Computed values

According to HSE06+MBD-FI (on r²SCAN+D4's structures), CuAl2O3(OH) in P21/m (scheme: MBD-FI, parts: layers) has a HSE06+MBD-FI exfoliation energy of 106.7 meV Å⁻².

According to r2SCAN meta-GGA, SrAl<sub>2</sub>ThO<sub>6</sub> in I4/mmm has an electronic contribution to the dielectric constant of 4.06, a frequency of the lowest Γ-point optical mode of 76 cm⁻¹ and a maximum phonon frequency ω<sub>max</sub> at Γ (with NAC) of 753 cm⁻¹.